{"formula": "PbCdI4", "sg": "P2/m", "xc": "r2SCAN", "effective hole mass m_h* along the direction of largest mass [mₑ]": 1.77, "vertical energy spacing from the valence band edge to the next band below [eV]": 0.53, "smallest splitting between the lowest and next conduction bands near the conduction band minimum [eV]": 0.82, "smallest separation ΔE_min to the next band for near-edge hole states [eV]": 0.40, "energy separation between the CBM and the opposite-spin conduction band edge [eV]": 0.00, "absolute VBM offset between spin channels [eV]": 0.00}
{"formula": "Pb2YTaO6", "sg": "Fm-3m", "xc": "r2SCAN", "effective hole mass m_h* along the direction of largest mass [mₑ]": 1.90, "vertical energy spacing from the valence band edge to the next band below [eV]": 0.04, "smallest splitting between the lowest and next conduction bands near the conduction band minimum [eV]": 1.59, "smallest separation ΔE_min to the next band for near-edge hole states [eV]": 0.00}
{"formula": "NbHSe2", "sg": "P63/mmc", "xc": "r2SCAN", "effective hole mass m_h* along the direction of largest mass [mₑ]": 1.38, "vertical energy spacing from the valence band edge to the next band below [eV]": 0.37, "smallest splitting between the lowest and next conduction bands near the conduction band minimum [eV]": 0.38, "smallest separation ΔE_min to the next band for near-edge hole states [eV]": 0.14, "mean intralayer effective mass of holes with the r²SCAN functional [mₑ]": 0.96}
{"formula": "K2CuSbCl6", "sg": "Fm-3m", "xc": "r2SCAN+rVV10", "effective hole mass m_h* along the direction of largest mass [mₑ]": 0.42, "vertical energy spacing from the valence band edge to the next band below [eV]": 0.71, "smallest splitting between the lowest and next conduction bands near the conduction band minimum [eV]": 1.99, "smallest separation ΔE_min to the next band for near-edge hole states [eV]": 0.60, "max(m_e*, m_h*) over all directions [mₑ]": 0.42, "maximum DOS mass m_d* of the two carrier types [mₑ]": 1.10}
{"formula": "O3-type sodium thiochromite", "xc": "r2SCAN", "effective hole mass m_h* along the direction of largest mass [mₑ]": 8.52, "vertical energy spacing from the valence band edge to the next band below [eV]": 0.08, "smallest splitting between the lowest and next conduction bands near the conduction band minimum [eV]": 0.71, "smallest separation ΔE_min to the next band for near-edge hole states [eV]": 0.00}
{"formula": "baria", "sg": "P63/mmc", "xc": "r2SCAN", "effective hole mass m_h* along the direction of largest mass [mₑ]": 1.88, "vertical energy spacing from the valence band edge to the next band below [eV]": 0.25, "smallest splitting between the lowest and next conduction bands near the conduction band minimum [eV]": 0.60, "smallest separation ΔE_min to the next band for near-edge hole states [eV]": 0.00}
{"formula": "CdPO3", "sg": "P-31m", "xc": "r2SCAN", "effective hole mass m_h* along the direction of largest mass [mₑ]": 13.41, "vertical energy spacing from the valence band edge to the next band below [eV]": 0.92, "smallest splitting between the lowest and next conduction bands near the conduction band minimum [eV]": 4.76, "smallest separation ΔE_min to the next band for near-edge hole states [eV]": 0.80, "mean intralayer effective mass of holes with the r²SCAN functional [mₑ]": 13.41}
{"formula": "CsTaS3", "sg": "P63mc", "xc": "r2SCAN", "effective hole mass m_h* along the direction of largest mass [mₑ]": 1.44, "vertical energy spacing from the valence band edge to the next band below [eV]": 0.66, "smallest splitting between the lowest and next conduction bands near the conduction band minimum [eV]": 1.26, "smallest separation ΔE_min to the next band for near-edge hole states [eV]": 0.49, "energy separation between the CBM and the opposite-spin conduction band edge [eV]": 0.00, "absolute VBM offset between spin channels [eV]": 0.00}